1. NH4Sn(SO4)F(010) surface [#14], SnO-terminated, with SO beneath, from the bulk band edges: r2SCAN+rVV10 valence band maximum below the vacuum level 6.6 eV
2. BaCoF4(100) surface [#9], BaCoF4-terminated, with BaCoF4 beneath, from the bulk band edges: r2SCAN+U valence band maximum below the vacuum level 5.2 eV
3. BaCrF4(100) surface [#140], terminated by 2 F, with BaCr beneath, from the bulk band edges: HSE06 valence band maximum below the vacuum level 5.8 eV
4. YAlO3 [Cmcm], (110) surface, ending in AlO over Y2AlO3, from the bulk band edges: HSE06 valence band maximum below the vacuum level 6.6 eV